{"formula": "TaMo", "case": "(001) film, about 11 Å thick ({110} on the underlying cubic axes), with Nb for the outermost Ta", "xc": "r²SCAN", "density of states N(E) averaged over approximately EF ± 0.2 eV [states/eV per atom]": 0.736}